First-principles data

We ran r²SCAN+rVV10//rev-vdW-DF2 on Nb2B3 (Cmcm) (remark: not checked against measurements) and found that its harmonic free energy of formation at 200 °C is -0.827 eV/atom, its harmonic free energy of formation at 300 °C is -0.824 eV/atom and its harmonic free energy of formation at 400 °C is -0.821 eV/atom.

We ran HSE06 hybrid DFT on a vacancy of C in 4H-SiC (P63mc) (4H polytype, charge -1, spin 1/2, on the quasi-cubic site of C, about Cs symmetry, nucleus: Si with 4 C at 1.88 to 1.90 Å, 3.11 Å from the atom with the most spin, mean of 2 alike) (remark: the isotropic part lacks core polarization) and found that its isotropic ²⁹Si hyperfine coupling a is -26.1 MHz and its axial ²⁹Si hyperfine coupling b (A∥ = a + 2b) is -2.44 MHz.

We ran harmonic transition-state theory on RPBE//rev-vdW-DF2 on the elementary step SiCl₄* + * → SiCl₃* + Cl* on Mo₃Si(110) with Si termination (remark: DFT didn't follow the whole path; the reactant is unbound in this method, so this means little) and found that its log10 of the forward rate constant in s⁻¹ (200 °C) is 5.6, its log10 of the forward rate constant in s⁻¹ (300 °C) is 6.7 and its log10 of the forward rate constant in s⁻¹ (400 °C) is 7.5.

When an O atom (neighbours Zn at 1.92 Å (which has 4 O), Ga at 1.97 Å (5 O), In at 2.06 Å (5 O); 2.42 Å from the defect) at an O vacancy holding one H (charge -1; as H on metal; the missing O was bonded to 2 In and 2 Zn; nearest metals Zn at 1.9 Å, In at 1.9 Å, Zn at 2.3 Å, In at 2.6 Å and Zn at 3.7 Å) in non-crystalline In–Ga–Zn oxide with [In]:[Ga]:[Zn] = 2:1:3 is calculated with HSE06 on r²SCAN geometries (remark: such values missed their lab check; a learned potential made the glass; it may ionize in a larger cell; metals trap two of the electrons, and in HSE06 such forms are almost never as stable as charge +1), the quadrupole coupling C_Q of ¹⁷O is 4.79 MHz and the field-gradient asymmetry η is 0.10.

We ran LAK on r²SCAN geometries on an In atom (with a share of the trapped electrons; neighbours O at 2.16, 2.16 and 2.17 Å; nearest metal Ga at 2.75 Å; 1.55 Å from the defect) at an O vacancy (charge 0; the missing O was bonded to 1 In and 2 Ga; nearest metals In at 1.6 Å, Ga at 1.7 Å, Ga at 2.1 Å, Ga at 3.5 Å and Ga at 3.7 Å) in non-crystalline In–Ga–Zn oxide with [In]:[Ga]:[Zn] = 1:2:1 (remark: such values missed their lab check, which had only other elements; a learned potential made the glass) and found that its quadrupole coupling C_Q of ¹¹⁵In is -392 MHz and its field-gradient asymmetry η is 0.34.

We ran r²SCAN+rVV10 on rescaled rev-vdW-DF2 geometries on Ge_Pd in Pd(111) (site depth 2.3 Å) (remark: the same calculation in rev-vdW-DF2 missed its lab check on pure metals) and found that its substitution energy (Ge taken from solid Ge, Pd returned to solid Pd) is -1.82 eV and its segregation energy (from the like site 4.5 Å deep, negative if this site is favored) is -0.06 eV.

We ran r²SCAN+rVV10//rev-vdW-DF2 on the loss of one H atom from adsorbed BH₃ to the Mo(110) surface, leaving BH₂* and H*, at a fluorine precoverage of 10.7 atoms per nm² (cell cross-section 1.12 nm^2) (remark: not checked against measurements; the layer rearranges into a higher form than its reference, and a lower one may exist; the layer has a lower arrangement that the search missed) and found that its reaction energy (each species adsorbed separately) is -0.36 eV.

When an O atom (bonded to 2 In and 1 Zn; 2.39 Å from the defect) at interstitial H (charge -1; as H on metal; nearest metals Zn at 1.5 Å, Ga at 2.5 Å, Ga at 2.7 Å, In at 2.9 Å and Ga at 3.0 Å) in amorphous InGaZnO₄ generated with a cooling rate of 3 K/ps is calculated with r2SCAN meta-GGA (remark: such values missed their lab check; a learned potential made the glass; usually not the lowest form at this charge; includes a lasting rearrangement of the glass), the quadrupole coupling C_Q of ¹⁷O is 6.13 MHz and the field-gradient asymmetry η is 0.46.

We ran TASK on r²SCAN geometries on Ge-doped InP (F-43m, 6.1×10²⁰ cm⁻³, 3.12% of P sites substituted) (periodic doping, neutral charge state, lattice vectors held at pristine r2SCAN+rVV10 values, SOC off) (remark: the same calculation in HSE06 missed its lab check) and found that its calculated change in the band gap (undoped host with as many holes in jellium) is 0.015 eV, its rise of the absorption edge (undoped host with as many holes in jellium) is 0.343 eV, its optical effective mass (undoped host with as many holes in jellium) is 0.500 m_e and its unscreened plasma energy (undoped host with as many holes in jellium) is 1.30 eV.

When the gas-phase dissociative ionization e⁻ + V(OMe) → V⁺ + OCH3 + 2 e⁻ is calculated with CCSD(T)//ωB97X-D3(BJ) (remark: not checked against measurements), the thermochemical threshold energy at 0 K is 10.74 eV.

We ran dielectric-dependent range-separated hybrid r²SCAN on Co adatom on a freestanding 2H-WS₂ monolayer (remark: such values missed their lab check) and found that its transition level above valence band (+1/0) is 1.79 eV, its transition level below conduction band (+1/0) is 1.14 eV, its transition level relative to the vacuum level (+1/0) is -4.64 eV, its transition level above valence band (0/-1) is 2.31 eV, its transition level below conduction band (0/-1) is 0.62 eV and its transition level relative to the vacuum level (0/-1) is -4.12 eV.

When an In atom (bonded to 5 O at 2.01 to 2.33 Å) in non-crystalline In–Ga–Zn oxide with [In]:[Ga]:[Zn] = 4:2:3 (melt-quench model no. 1, without defects) is calculated with r2SCAN meta-GGA (remark: such values missed their lab check, which had only other elements; a learned potential made the glass; the sign means little, as η is near 1), the quadrupole coupling C_Q of ¹¹⁵In is -275 MHz and the field-gradient asymmetry η is 0.98.

When the (100) boundary between ferroelectric domains with polarizations 180° apart in tetragonal PbTi₀.₅₈₃Zr₀.₄₁₇O₃ (1 random config., N_sites = 180) is calculated with r²SCAN+rVV10, the lattice constant a (of a single domain) is 3.981 Å and the lattice constant c (of a single domain) is 4.214 Å.

We ran HSE06 on r²SCAN geometries on an O atom (bonded to 2 Ga and 2 Zn; to 2 Ga and 1 Zn without the defect; 3.08 Å from the defect) at an O vacancy (charge +2; the missing O was bonded to 1 In and 2 Ga; nearest metals Ga at 2.2 Å, In at 2.6 Å, Ga at 3.0 Å, Zn at 3.4 Å and In at 3.5 Å) in non-crystalline In–Ga–Zn oxide with [In]:[Ga]:[Zn] = 1:3:2 (remark: such values missed their lab check; a learned potential made the glass; includes a lasting rearrangement of the glass) and found that its quadrupole coupling C_Q of ¹⁷O is 4.63 MHz.

We ran LAK on r²SCAN geometries on an O atom (bonded to 1 In and 3 Zn; 3.05 Å from the defect) at an O vacancy (charge +2; the missing O was bonded to 1 In and 3 Zn; nearest metals Zn at 1.9 Å, In at 2.6 Å, Zn at 2.7 Å, Zn at 2.7 Å and Zn at 3.1 Å) in amorphous In-Zn-O with In:Zn = 1:3 (remark: such values missed their lab check; a learned potential made the glass) and found that its quadrupole coupling C_Q of ¹⁷O is -2.13 MHz.

When OH⁻ attack on a Si(OH)₃-NHSi(CH₃)₃ cluster representing SiCN with Si–N bond rupture in aqueous medium (3 additional explicit H₂O, etchant at 1 mol L⁻¹, associative reaction path) is calculated with r²SCAN-D4/SMD//B3LYP-D4 (remark: this method missed its lab check; the change with temperature is unreliable; ωB97M-V's Si-N barriers are far below those from measured etch rates), the log10 of the Eyring rate per bond in s⁻¹ (80 °C, 1 mol/L of etchant) is 4.6.